DFT results

Crystal; Space group; Case; Functional; V/N [A^3/atom]
PdPt2NiGe2; P3m1; +1.5% uniaxial strain along [1-100]; PBEsol; 14.8